RPBE ΔSCF on r2SCAN+rVV10 geometries run on Ru(0001), with a quarter layer of O in hcp hollows (2×2), surface Ru atom (bonded to O and 9 Ru, and to F of the adsorbate; 1.1 Å below the adsorbate-free surface's top heavy atom) beside reacted SF6 (split into F3S (with no bond to the surface) and 3 × F (on Ru)), coverage 0.99 per nm² (remark: its lab check passed, but had no case like this; other products may be lower) finished: Ru 3d5/2 binding energy (referenced to the Fermi level, calibrated to one measured line) = 280.18 eV, ruthenium 3d5/2 core-electron binding energy shift (ΔCEBE) from the same level in the substrate = 0.19 eV
RPBE ΔSCF on r2SCAN+rVV10 geometries run on bare RuAl(110), surface Ru atom (bonded to H, 6 Al and 4 Ru, and to P of the adsorbate; 0.1 Å above the adsorbate-free surface's top heavy atom; one of 2 alike) beside reacted PH3 (split into HP (on Ru) and 2 × H (on Ru)), coverage 1.00 per nm² (remark: its lab check passed, but had no case like this; its calibration, in a metal, may not carry over; other products may be lower) finished: Ru 3d5/2 binding energy (referenced to the Fermi level, calibrated to one measured line) = 279.23 eV